Computed values

In₃Ga₂AlN₆ (Cm) by GFN1-xTB (tight binding) -> bulk modulus B0 87 GPa